Calculated properties

Ta<sub>6</sub>NbMo (Cmmm, orthorhombic), neutral Nb antisite on the Mo site (Nb<sub>Mo</sub>), 32-atom cell, chemical potentials of the pure elements by HSE06 hybrid DFT (remark: doubtful: it includes the strain energy of another functional's geometry) => formation energy E<sub>f</sub> 0.26 eV
ZrGa2Al (I-4m2), neutral Zr vacancy, 36-atom cell, from the pure elements by MACE-MPA-0 (machine-learned potential) => formation energy E<sub>f</sub> 2.71 eV
Ti<sub>5</sub>TaAl<sub>6</sub> (Cmmm, orthorhombic), neutral Ti vacancy (V<sub>Ti</sub>) (next to 8 Al and 4 Ti), 36-atom cell, chemical potentials of the pure elements by MACE-MPA-0 (machine-learned potential) => formation energy E<sub>f</sub> 1.89 eV
HfTa<sub>3</sub>C<sub>2</sub> (P6<sub>3</sub>/mmc, hexagonal), neutral Hf vacancy (V<sub>Hf</sub>), 48-atom cell, chemical potentials of the pure elements by HSE06 hybrid DFT (remark: doubtful: it includes the strain energy of another functional's geometry) => formation energy E<sub>f</sub> 3.25 eV
MgAgSn (I4/mmm, tetragonal), neutral Mg vacancy (V<sub>Mg</sub>), 30-atom cell, chemical potentials of the pure elements by r2SCAN meta-GGA (remark: doubtful) => formation energy E<sub>f</sub> 0.87 eV
BiGaO<sub>3</sub> (Pmc2<sub>1</sub>, orthorhombic), neutral O vacancy (V<sub>O</sub>) (site 3 of 3), 30-atom cell, chemical potentials of the pure elements by SCAN (remark: doubtful: it includes the strain energy of another functional's geometry) => formation energy E<sub>f</sub> 4.23 eV
Pt<sub>2</sub>Cu<sub>5</sub>Ge (Pbam, orthorhombic), neutral Cu antisite on the Pt site (Cu<sub>Pt</sub>), 32-atom cell, chemical potentials of the pure elements by DFT (PBEsol) => formation energy E<sub>f</sub> 0.86 eV
YMnGeO<sub>5</sub> (P-1, triclinic), neutral Mn vacancy (V<sub>Mn</sub>) (site 1 of 2), 32-atom cell, chemical potentials of the pure elements by DFT (PBEsol) => formation energy E<sub>f</sub> 4.34 eV